scandium monoselenide on top of germanium(110) by r2SCAN -> interface energy 0.40 J/m²
tetragonal Ca3BN3(110)/monoclinic yttrium orthosilicate (11-1) heterostructure by r2SCAN+rVV10 with HSE06 band edges -> valence offset (film less substrate) 4.19 eV, conduction offset (film less substrate) -1.08 eV